{"formula": "Ca-Pd compound CaPd", "sg": "Cmcm", "case": "(010) surface", "xc": "DFT-PBEsol", "electron work function [eV]": 2.95}
{"formula": "CaLa3In2", "sg": "P4/mmm", "case": "(110) surface", "xc": "DFT-PBEsol", "surface energy [J/m²]": 0.75}